Calculated properties

free-standing (001) slab of polar orthorhombic (Pca21) HfO2 with 6 cation layers, polar axis c, with 1 HF taken up on each face per 26 Å² cell, faces named by its polarization as cut; r2SCAN+rVV10 (remark: not checked against measurements; the film left that phase as it relaxed, and what it became depends on the search; rough, as the bare film leaves this phase); reaction energy per HF taken up by the bare film (negative if exothermic) -2.307 eV
a free-standing (011) film of 8 cation layers cut from polar orthorhombic (Pca21) Hf0.5Zr0.5O2, polar axis c, Hf and Zr in alternate planes, 1×2 cell, with 3 × (OH⁻ added on the positive face and H⁺ added on the negative face) per 75 Å² cell; r2SCAN on r2SCAN+rVV10 geometries (remark: not checked against measurements; includes the effect of the field from its faces' net charge; it may have no barrier to the lower form; rough, as the bare film leaves this phase; only metastable); reaction energy relative to the bare film per pair of charges added to the surfaces, with uptake of H2O (negative if favorable) -1.152 eV
free-standing (011) slab of polar orthorhombic (Pca21) ZrO2 with 8 cation layers, polar axis c, with 2 × (F⁻ added on the positive face and O replaced by F on the negative face) per 38 Å² cell; LDA on r2SCAN+rVV10 geometries (remark: not checked against measurements; includes the effect of the field from its faces' net charge; it may have no barrier to the lower form; rough, as the bare film leaves this phase; only metastable); ΔE_rxn per surface charge pair for bare slab + HF → modified slab + H2O -1.842 eV
free-standing wurtzite (P6_3mc) ZnO(0001) slab with 6 cation layers, 2×2 cell, with 2 × (NH2⁻ added on the positive face and H⁺ added on the negative face) per 36 Å² cell; r2SCAN on r2SCAN+rVV10 geometries (remark: not checked against measurements; rough, as the bare film leaves this phase); reaction energy relative to the bare film per pair of charges added to the surfaces, with uptake of NH3 (negative if favorable) -2.437 eV